Simulation summary

Zr6AlGa2N3 (C2/m, #12)
functional: PET-OMat-S (machine-learned potential)
shear modulus (VRH average): 63.78 GPa
VRH Young's modulus: 163.8 GPa
highest Gamma-point phonon wavenumber of the calculated cell: 503.4 1/cm
enthalpy of mixing ΔH_mix from the R-3m end members Zr2GaN and Zr2AlN: 4.659 meV per atom
polycrystalline Poisson's ratio ν (Hill average): 0.284
longitudinal wave velocity of the polycrystalline aggregate: 5.749 km s⁻¹

BaGaSbF (P4/nmm), (101) surface, 8.3 Å film
functional: r2SCAN+SOC
electron affinity χ: 3.4 eV

La2Cu3MnGe4 (C222, #21), Si substituting for Ge (site 1 of 3), 1 of 12 replaced
functional: MACE-MPA-0 (machine-learned potential)
substitution energy: 0.0 eV

MgCdHgTe3 (Cm), Al substituting for Hg, 1 in 6
functional: r2SCAN
remark: doubtful
substitution energy: 0.1 eV

Ti4As3 (I-43d, #220), neutral native Ti interstitial, 28-site supercell, μ_As at the As-rich limit
functional: HSE06
remark: doubtful: it includes the strain energy of another functional's geometry
energy of formation: 4.6 eV

HHgOF (P212121), Cd substituting for Hg, 1 in 8
functional: r2SCAN+D3(BJ)
a: 4.898 Å
lattice constant b: 5.846 Å
c-axis lattice parameter: 6.917 Å
doped-site bond distance d_avg, averaged over the 2 nearest neighbours: 2.229 Å
change in average atomic volume: -1.447 %

Ta6NbMo (Cmmm, #65), neutral Nb on the Mo site, 32-atom supercell
functional: TM
DOS within ~0.4 eV of E_F: 1.267 states/eV per atom

Ag7Cu3 (P4/mmm), (101) surface, 8.5 Å film
functional: HISS
remark: doubtful
vacuum work function: 4.1 eV

Ag5Al2(110) (I4/mmm, #139), 4.3 Å thick film
functional: HSEsol
remark: doubtful
DOS within ~0.2 eV of E_F: 0.408 states/eV per atom

Mg2NbPd3(110) (P4/mmm, #123), 4.1 Å thick film
functional: SG4
DOS within ~0.2 eV of E_F: 0.808 states/eV per atom

Ag2CdSnS3Se (Cm), Mg substituting for Ag, 1 in 8
functional: HSE06
theoretical energy gap between occupied and unoccupied states: 0.000 eV

ScRuGa3 (Pm-3m, #221), Zn substituting for Ga (14-fold site), 1 of 18 replaced
functional: LDA
remark: doubtful: it includes the strain energy of another functional's geometry
substitution energy: 0.3 eV